First-principles data

| formula | space group | functional | result |
|---|---|---|---|
| orthorhombic CuInSnSe4 | Imma, #74 | MACE-MPA-0 (machine-learned potential) | Hill shear modulus 20.55 GPa; E_Hill 54.55 GPa; Poisson's ratio ν_H in the Hill approximation 0.327; polycrystalline longitudinal sound velocity 3.694 km/s; transverse acoustic velocity v_T in polycrystalline form 1.872 km/s; θ_D from elastic constants 214.3 K |
| monoclinic Na5BiO5 | C2/m, #12 | SevenNet-0 (machine-learned potential) | Hill shear modulus 35.69 GPa; E_Hill 88.76 GPa; Poisson's ratio ν_H in the Hill approximation 0.243; polycrystalline longitudinal sound velocity 4.992 km/s; transverse acoustic velocity v_T in polycrystalline form 2.907 km/s; θ_D from elastic constants 394.3 K |
| tetragonal Os2Ni9As | P4/mmm, #123 | PET-OMat-S (machine-learned potential) | Hill shear modulus 63.11 GPa; E_Hill 172.0 GPa; elastic stiffness coefficient c11 262.3 GPa; elastic stiffness coefficient c12 194.8 GPa; elastic stiffness coefficient c13 177.2 GPa; elastic stiffness coefficient c33 256.8 GPa |
| La8O8Te3S | P4/mmm | MACE-MPA-0 (machine-learned potential) | Hill shear modulus 27.81 GPa; E_Hill 73.47 GPa; elastic stiffness coefficient c11 146.4 GPa; elastic stiffness coefficient c12 51.97 GPa; elastic stiffness coefficient c13 37.59 GPa; elastic stiffness coefficient c33 90.42 GPa |
| trigonal Ga2Al4P3As3 | P3m1, #156 | DFT-PBEsol | Hill shear modulus 42.63 GPa; E_Hill 108.2 GPa; elastic stiffness coefficient c11 140.3 GPa; elastic stiffness coefficient c12 52.37 GPa; elastic stiffness coefficient c13 37.81 GPa |
| monoclinic Ru3Al5 | C2/m, #12 | PET-OMat-S (machine-learned potential) | Hill shear modulus 73.59 GPa; E_Hill 192.5 GPa; Poisson's ratio ν_H in the Hill approximation 0.308; polycrystalline longitudinal sound velocity 6.401 km/s; transverse acoustic velocity v_T in polycrystalline form 3.370 km/s; θ_D from elastic constants 465.1 K |
| monoclinic Fe2Pd5 | C2/c, #15 | EAM (force field) | Hill shear modulus 50.70 GPa; E_Hill 139.4 GPa; Poisson's ratio ν_H in the Hill approximation 0.375; polycrystalline longitudinal sound velocity 4.819 km/s; transverse acoustic velocity v_T in polycrystalline form 2.154 km/s; θ_D from elastic constants 300.4 K |
| hexagonal Mg2CdBN3 | P63/mmc, #194 | DFT-r2SCAN | Hill shear modulus 29.23 GPa; E_Hill 80.37 GPa; elastic stiffness coefficient c11 149.5 GPa; elastic stiffness coefficient c12 110.3 GPa; elastic stiffness coefficient c13 49.95 GPa; elastic stiffness coefficient c33 245.7 GPa |
| SrAuGa6 | P4/mmm | MACE-MPA-0 (machine-learned potential) | Hill shear modulus 23.96 GPa; E_Hill 63.05 GPa; elastic stiffness coefficient c11 81.75 GPa; elastic stiffness coefficient c12 38.81 GPa; elastic stiffness coefficient c13 45.82 GPa; elastic stiffness coefficient c33 91.36 GPa |
| rhombohedral YNi4SnAl2 | R-3m, #166 | MACE-MPA-0 (machine-learned potential) | Hill shear modulus 32.93 GPa; E_Hill 87.92 GPa; elastic stiffness coefficient c11 172.1 GPa; elastic stiffness coefficient c12 75.36 GPa; elastic stiffness coefficient c13 61.02 GPa; elastic stiffness coefficient c33 98.88 GPa |
| TiSn2 | Fddd | PET-OMat-S (machine-learned potential) | Hill shear modulus 37.85 GPa; E_Hill 94.93 GPa; Poisson's ratio ν_H in the Hill approximation 0.254; polycrystalline longitudinal sound velocity 4.061 km/s; transverse acoustic velocity v_T in polycrystalline form 2.332 km/s; θ_D from elastic constants 272.4 K |
| hexagonal VNi7 | P-6m2, #187 | MEAM (force field) | Hill shear modulus 84.99 GPa; E_Hill 220.7 GPa; elastic stiffness coefficient c11 303.1 GPa; elastic stiffness coefficient c12 134.0 GPa; elastic stiffness coefficient c13 111.0 GPa; elastic stiffness coefficient c33 325.6 GPa |